Computed values

According to PET-OMAD-S (machine-learned potential), a (100) slab of RbSb [P212121] (film 10.8 angstroms in thickness) has a surface formation energy of 0.30 J m-2.

At the LDA level, KNa2Au3AsP [R3m] shows a volume of 22.1 Å^3/atom.

At the PBEsol level, the (001) surface of Zr2IrZn [P21/m] (12.2 Å film) shows a work function Φ of 3.24 eV.

At the r²SCAN+D3(BJ)-ATM level, a (100) slab of LaRhSn2 [Cmcm] (film 11.3 angstroms in thickness) shows a calculated bandgap of 0.00 eV.

At the r2SCAN level, ErCuGe [P63mc] (remark: doubtful: it includes the strain energy of another functional's geometry) shows an enthalpy of formation of -0.85 eV atom⁻¹.

According to PBEsol, an Au_Os center in GdOs2Si2 [I4/mmm] (1 of 10 replaced) has a cell length a of 4.124 Å, a unit cell dimension c of 9.781 Å, a mean dopant-site bond length (CN = 4) of 2.503 Å and a lattice volume change on a per-atom basis of 0.530 %.

According to r2SCAN, V3W3N4 [P4mm] has a calculated bandgap of 0.00 eV.

At the r2SCAN level, ordered ZnSn0.25Si0.75P2 [C2] shows an average electron effective mass of 0.40 mₑ.

According to r2SCAN, Zr6CoIn2 [P-62m] has an electronic density of states near the Fermi level (within about 0.4 eV) of 1.071 states/eV per atom.

According to GAM, a (001) slab of MnPd10 [C2/m] (film 11.8 angstroms in thickness) (remark: doubtful: it includes the strain energy of another functional's geometry) has a surface formation energy of 1.36 J m-2.

At the BEEF-vdW level, a (110) slab of FeCo4Ni8 [C2/m] (film 9.5 angstroms in thickness) shows a calculated bandgap of 0.00 eV.

At the PBEsol level, a (100) slab of In2BP3 [I-4m2] (film 7.5 angstroms in thickness) shows a surface formation energy of 0.59 J m-2.

At the r²SCAN+D3(BJ) level, a sheet of VPtS4 [C2/m] (1 layer) shows a net magnetization of 0.17 μ_B/atom.

At the r2SCAN level, the (010) surface of CoCrAs2 [Pmn21] (10.7 Å film) shows a work function Φ of 4.79 eV.

At the r2SCAN level, a (11-20) slab of SnHgS2 [P-3m1] (film 7.3 angstroms in thickness) shows a mean nearest-neighbour distance of 2.633 Å, a distance between the top and bottom atomic planes of the slab of 7.122 Å and a shortest interatomic distance d_min of 2.406 Å.

According to r2SCAN, Ru2Ge [Pnma] has a volume of 13.8 Å^3/atom.